Calculated properties

barium indium niobate (Ba₂InNbO₆) (space group No. 225) by DFT-HSE06 => theoretical band gap 5.12 eV
cadmium orthosilicate (Cd₂SiO₄) (space group No. 62) by DFT-HSE06 => theoretical band gap 3.42 eV
Te2O5 (space group P21) by DFT-HSE06 => theoretical band gap 3.25 eV
zinc beryllium selenide Zn₃BeSe₄ (space group No. 215) by G0W0 with spin-orbit coupling => theoretical band gap 3.27 eV
strontium lutetium selenide SrLu₂Se₄ (space group No. 62) by r2SCAN+rVV10 => theoretical band gap 1.74 eV
strontium bismuth oxide SrBi₂O₆ (space group No. 162) by HSE06+D3 => theoretical band gap 3.01 eV [measured: band gap 1.93 eV (PbSb2O6 type)]
Sr₂La₂Cu₃FeO₁₀ (space group No. 55) by r2SCAN+U => theoretical band gap 0.00 eV
Ag2MgSiSe4 (space group I-42m) by r2SCAN+rVV10 => theoretical band gap 1.24 eV